Mn2CaCs2Te4 in C2/m, no. 12 ((010) in-plane biaxial strain of +2.4%, no out-of-plane cell relaxation) was studied in HSE06, where its calculated E_g equals 2.8 eV.
Within HISS, CH3N3O2Se in P-1, no. 2 ((010) biaxial strain, ε = +0.8%) is found to have a calculated minimum vertical band gap of 5.900 eV.